{"compound": "CsO2Cl", "space_group": "Cmcm", "system": "+3% biaxial strain in the (100) plane", "method": "HSE", "longest Cs bond length in the first coordination shell [angstrom]": 3.420, "relative change in the (100) interplanar spacing [%]": -2.545}
{"compound": "CsHgSe3Y", "space_group": "No. 63", "system": "+1.5% uniaxial strain along [010]", "method": "HSE", "longest Cs bond length in the first coordination shell [angstrom]": 4.264, "mean transverse strain ε_trans [%]": -0.189}
{"compound": "CsI3Pb", "space_group": "No. 63", "system": "+1.6% biaxial strain in the (001) plane", "method": "r²SCAN", "longest Cs bond length in the first coordination shell [angstrom]": 4.066, "relative change in the (001) interplanar spacing [%]": -1.128}